DFT results

HSE06 gives the v_Si-Se_Si associate in diamond cubic Si (charge +1, spin 1/2, about Cs symmetry, nucleus: Se with 3 Si at 2.43 to 2.44 Å, part of the defect, 3.9 Å from the atom with the most spin) (remark: rough, as it's sensitive to the k-mesh; the isotropic part lacks core polarization; in a test radical the isotropic part was over 25% off the all-electron value) an isotropic ⁷⁷Se hyperfine coupling constant of 16.3 MHz and an axial part b of the ⁷⁷Se hyperfine interaction (A∥ = a_iso + 2b) of 0.84 MHz.
DD-PBE0 on HSE06 geometries gives a Se_O center in alpha-quartz SiO2 (charge -1, spin 1/2, about C1 symmetry, nucleus: Se with 2 Si at 2.15 to 2.43 Å, part of the defect, 2.43 Å from the atom with the most spin) (remark: this charge is never the stable one; the isotropic part lacks core polarization) an isotropic ⁷⁷Se hyperfine coupling constant of 229 MHz and an axial part b of the ⁷⁷Se hyperfine interaction (A∥ = a_iso + 2b) of 128 MHz.